cubic Ca<sub>6</sub>ZrSe<sub>8</sub> (space group Fm-3m) was studied in r2SCAN meta-GGA, where its average electron effective mass equals 0.68 mₑ.
monoclinic Cd<sub>2</sub>SrWO<sub>6</sub> (space group C2/m) was studied in r2SCAN meta-GGA, where its min. optical phonon freq. at Γ (imag. as negative) equals 33.80 cm-1, its mean electronic dielectric constant ε<sub>∞</sub> equals 4.854 and its isotropically averaged refractive index n(λ → ∞) equals 2.203.
cubic CaSn<sub>3</sub>Te<sub>4</sub> (space group Pm-3m) was studied in r2SCAN meta-GGA, where its elastic Debye temperature θ<sub>D</sub> equals 220.5 K.
hexagonal Zr<sub>6</sub>NiGa<sub>2</sub> (space group P-62m) (under an applied pressure of 2 GPa) was studied in HSE06 hybrid DFT, where its volume per atom equals 19.6 A^3/atom.
trigonal SnSi<sub>3</sub> (space group P3m1) was studied in GFN1-xTB (tight binding), where its volume per atom equals 24.2 A^3/atom.
Within r2SCAN meta-GGA, tetragonal EuCo<sub>2</sub>Ge<sub>2</sub> (space group I4/mmm) is found to have a total magnetic moment per atom of 1.39 μB per atom.
MgZn3Se2Te2 (space group Cm) was studied in GGA-PBEsol (remark: doubtful), where its low-frequency dielectric constant equals 10.1.
PbMgSnTe3 (space group Imm2) was studied in revTPSS, where its ΔH<sub>f</sub> equals -0.52 eV per atom.
tetragonal Cd<sub>2</sub>Zr<sub>2</sub>Zn (space group I4/mmm) was studied in PET-MAD-S 1.6 (machine-learned potential), where its second-order elastic constant C<sub>44</sub> equals 60.07 GPa, its ν (Hill average) equals 0.328, its polycrystalline P-wave velocity equals 4.024 km s⁻¹, its transverse sound velocity v<sub>t</sub> of the polycrystalline aggregate equals 2.034 km s⁻¹ and its elastic Debye temperature θ<sub>D</sub> equals 250.0 K.
Within GFN1-xTB (tight binding), GeBi2SeTe3 (space group R3m) (+2.4% biaxial strain in the (11-20) plane) is found to have a min. optical phonon freq. at Γ (imag. as negative) of 27.19 cm-1.
Within r2SCAN meta-GGA, monoclinic Sc<sub>6</sub>Cr<sub>2</sub>InS<sub>3</sub> (space group C2/m) (remark: not the ground state) is found to have a density of 3.993 g/cm³, a mean nearest-neighbor separation of 2.671 Å, a length of lattice vector a of 6.028 Å, a unit-cell parameter b of 10.46 Å, a c of 7.972 Å and a β (conventional cell) of 104.7 deg.
ZrHf2S2Se4 (space group C2) was studied in r2SCAN+rVV10, where its average Zr-site bond length (6 nearest neighbors) equals 2.649 Å.